{"formula": "WMoS4", "sg": "Cmm2, orthorhombic", "case": "Ni at the W position, optimal growth conditions for forming the defect", "xc": "r2SCAN+rVV10 with HSE06 band edges", "ΔEf(q = +2) with the Fermi energy at the VBM [eV]": 3.13, "ΔEf(q = +1) with the Fermi energy at the VBM [eV]": 2.71, "ΔEf(q = 0) with the Fermi energy at the VBM [eV]": 2.84, "ΔEf(q = -1) with the Fermi energy at the VBM [eV]": 3.39, "ΔEf(q = -2) with the Fermi energy at the VBM [eV]": 4.47, "ΔEf(q = -3) with the Fermi energy at the VBM [eV]": 6.06}
{"formula": "BaAl2O(BO3)2", "sg": "R32, rhombohedral", "case": "B antisite on the Al site, optimal growth conditions for forming the defect", "xc": "r2SCAN with HSE06 band edges", "remark": "further charges may be stable", "ΔEf(q = 0) with the Fermi energy at the VBM [eV]": 1.09, "ΔEf(q = -1) with the Fermi energy at the VBM [eV]": 7.63, "ΔEf(q = -2) with the Fermi energy at the VBM [eV]": 13.92}
{"formula": "CoNb2O6", "sg": "Pbcn", "case": "(100) surface, ending in half a plane of Co over O", "xc": "r2SCAN+U", "calculated surface bandgap Eg [eV]": 2.65}
{"formula": "Ca5Sb3", "sg": "P6_3/mcm, hexagonal", "case": "(0001)-oriented surface, terminated by 2 Ca over Ca3Sb3", "xc": "r2SCAN+rVV10", "vacuum work function [eV]": 2.8}
{"formula": "m-HfO2", "case": "complex of Sn at the Hf position and Ta at the Hf position", "xc": "PBE0", "remark": "some electrons of Sn_Hf–Ta_Hf(-3) may be the host's own", "E_bind for (Sn_Hf–Ta_Hf)^{3-} from Sn_Hf^{2-} + Ta_Hf^{-} (energy cost of separating the pair) [eV]": -0.21}
{"formula": "MgIr3Si7", "sg": "R-3c", "case": "(11-23) surface, ending in Si over Si and 2 Si", "xc": "r2SCAN", "vacuum work function [eV]": 4.9}
{"formula": "Sr4BiI5", "sg": "C2/m, monoclinic", "case": "interstitial Sr", "xc": "r2SCAN+rVV10 with HSE06 band edges", "remark": "further charges may be stable", "unpaired-spin count for q = +2": 0.00, "unpaired-spin count for q = +1": 1}
{"formula": "LaMgZn2", "sg": "Fm-3m, cubic", "case": "(100)-oriented surface, terminated by LaMg over 2 Zn and, on the other side, terminated by 2 Zn over LaMg", "xc": "r2SCAN", "surface energy γ̄ (mean of top and bottom surfaces) [J/m^2]": 1.15, "mean tensile surface stress τ (in-plane average) [N/m]": 0.9}
{"formula": "SrLaGa3", "sg": "Cmcm, orthorhombic", "case": "(130)-oriented surface, terminated by Ga over Ga and Sr and, on the other side, terminated by La over Ga", "xc": "r2SCAN", "surface energy γ̄ (mean of top and bottom surfaces) [J/m^2]": 1.13, "mean tensile surface stress τ (in-plane average) [N/m]": -0.2}
{"formula": "Sr2CuGaO3S", "sg": "P4/nmm, tetragonal", "case": "(101)-oriented surface, terminated by O over Ga, from the bulk band edges", "xc": "r2SCAN", "ionization energy [eV]": 3.9}
{"formula": "MgCdSe2", "sg": "R3m, rhombohedral", "case": "vacancy on the Se sublattice, 3a position with (x, y, z) = (0, 0, 0.88)", "xc": "r2SCAN+rVV10 with HSE06 band edges", "(2+/0) transition level above the valence band [eV]": 1.03, "(2+/0) transition level below the conduction band [eV]": 1.28}
{"formula": "hP16-WB3", "case": "(10-10)-oriented surface, terminated by WB4 over W2B4", "xc": "r2SCAN", "azimuthally averaged tensile surface stress [N/m]": 1.8}
{"formula": "BeSiAsP", "sg": "I2_12_12_1, orthorhombic", "case": "(001)-oriented surface, terminated by a half-occupied layer of As over BeSi", "xc": "r2SCAN", "γ_surf [J/m^2]": 1.3}
{"formula": "Pr2(HPO3)3·H2O", "sg": "P21/c", "case": "interstitial Pr", "xc": "r2SCAN with HSE06 band edges", "remark": "4f levels left out", "(3+/2+) triple donor level above the valence band [eV]": 4.11, "(3+/2+) triple donor level below the conduction band [eV]": 3.32, "(2+/+) double donor level above the valence band [eV]": 5.08, "(2+/+) double donor level below the conduction band [eV]": 2.34, "(+/0) donor level above the valence band [eV]": 5.12, "donor ionization energy (+/0) [eV]": 2.31}
{"formula": "Cu6Zn3Sn3Se4S8", "sg": "Cm, monoclinic", "case": "N at the Se position, 2a site, fractional coordinates 0.22, 0, 0.42, growth limit where the defect forms most readily", "xc": "r2SCAN with HSE06 band edges", "formation energy with the Fermi level at midgap [eV]": 2.69}
{"formula": "K3ErSi3O8(OH)2", "sg": "Pnma, orthorhombic", "case": "F at the O position, Wyckoff 4c, x = 0.3, y = 0.25, z = 0.84, in the chemical potential limit that most favors the defect", "xc": "r2SCAN with HSE06 band edges", "ΔEf(q = +1) with the Fermi energy at the VBM [eV]": -2.18, "ΔEf(q = -1) with the Fermi energy at the VBM [eV]": 8.22}
{"formula": "GeS", "sg": "P4/nmm, tetragonal", "case": "(101)-oriented surface, terminated by S over Ge", "xc": "r2SCAN+rVV10", "calculated surface bandgap Eg [eV]": 0.85}
{"formula": "Ca2Pd3Al", "sg": "R-3m, rhombohedral", "case": "(01-12)-oriented surface, terminated by PdAl over Ca", "xc": "r2SCAN", "vacuum work function [eV]": 3.8}
{"formula": "Zr(AsO4)F", "sg": "C2/m, monoclinic", "case": "(110)-oriented surface, terminated by F over O, from the bulk band edges", "xc": "r2SCAN", "electron affinity (EA) [eV]": 4.1}
{"formula": "Ga3AlN4", "sg": "Cm, monoclinic", "case": "vacancy on the Al sublattice", "xc": "r2SCAN with HSE06 band edges", "acceptor ionization energy (0/−) [eV]": 1.68, "(0/−) acceptor level below the conduction band [eV]": 2.05, "(2−/3−) triple acceptor level above the valence band [eV]": 2.71, "(2−/3−) triple acceptor level below the conduction band [eV]": 1.02}
{"formula": "NaAlTe2", "sg": "I4/mcm, tetragonal", "case": "(110)-oriented surface, terminated by a half-occupied layer of Na over Te, from the bulk band edges", "xc": "HSE06", "electron affinity (EA) [eV]": 2.3}
{"formula": "CuPN2", "sg": "I-42d", "case": "(110) surface, ending in N over CuP", "xc": "r2SCAN", "displacement of surface nitrogen atoms away from the middle of the slab [angstrom]": 0.26}
{"formula": "Ga2AlN3", "sg": "Imm2, orthorhombic", "case": "N antisite on the Ga site", "xc": "r2SCAN with HSE06 band edges", "(−/2−) double acceptor level above the valence band [eV]": 3.70, "(−/2−) double acceptor level below the conduction band [eV]": 0.06}
{"formula": "Lu0.5Bi1.5Ru2O7", "sg": "Fd-3m, cubic", "case": "statistically disordered mixed crystal", "xc": "r2SCAN", "average nearest-neighbor distance d(Lu–O) [angstrom]": 2.39, "average nearest-neighbor distance d(Bi–O) [angstrom]": 2.49}
{"formula": "Sb2TeSe2", "sg": "R3m, rhombohedral", "case": "neutral vacancy on the Se sublattice, 3a site (0, 0, 0.6), Se-rich conditions", "xc": "r2SCAN+rVV10", "energy of formation [eV]": 1.7}
{"formula": "4H-SiC", "sg": "P63mc", "case": "O on C's site next to Sc on Si's site", "xc": "HSE06", "remark": "shallow levels aren't counted", "highest stable charge state [e]": 1, "min. stable charge state [e]": -1}
{"formula": "LaYTe3", "sg": "Cmcm, orthorhombic", "case": "electron trapped by its own lattice distortion", "xc": "r2SCAN+rVV10", "remark": "no self-trapped carrier was found", "energy gain upon self-trapping [eV]": 0.00}
{"formula": "ZrCuGeP", "sg": "P4/nmm, tetragonal", "case": "(001)-oriented surface, terminated by 2 Cu over P", "xc": "r2SCAN", "vacuum work function [eV]": 4.8}
{"formula": "Ga3Al2P3S3", "sg": "Pmm2, orthorhombic", "case": "vacancy on the P sublattice, Wyckoff 1c, x = 0.5, y = 0, z = 0.74, in the chemical potential limit that most favors the defect", "xc": "r2SCAN with HSE06 band edges", "remark": "further charges may be stable", "formation energy with the Fermi level at midgap [eV]": 2.43}
{"formula": "Sr2(CN2)Cl2", "sg": "C2/m", "case": "Li on Sr's site", "xc": "r2SCAN with HSE06 band edges", "remark": "further charges may be stable", "unpaired-spin count for q = 0": 1, "unpaired-spin count for q = -1": 0.00}
{"formula": "Zn2GeSiN4", "sg": "I-4", "case": "Si vacancy", "xc": "r2SCAN with HSE06 band edges", "remark": "further charges may be stable", "spectral width of the emission at room temperature (h⁺ capture, initial q = 0) [eV]": 0.51}
{"formula": "FePt2Cu", "sg": "P4/mmm, tetragonal", "case": "(001)-oriented surface, terminated by a half-occupied layer of FeCu over 2 Pt", "xc": "r2SCAN", "γ_surf [J/m^2]": 2.2}